Calculated properties

[HSE12] Cu2Sb-type MnAlGe in P4/nmm, +2% biaxial strain in the (110) plane, other dimensions held (remark: doubtful): energy relative to the unstrained cell = 6.667 meV/atom, mean in-plane stress, positive in tension = 1.821 GPa
[r2SCAN+D3(BJ)] trigonal In₄Al₂P₃Sb₃ in P3m1, trigonal: formation energy = -0.3 eV per atom
[PBEsol] tetragonal K₄GaI₅ in I4, tetragonal: bulk modulus = 13 GPa
[PBEsol] rhombohedral ZnAlAsTe in R3m, rhombohedral: volume = 25 Å³ per atom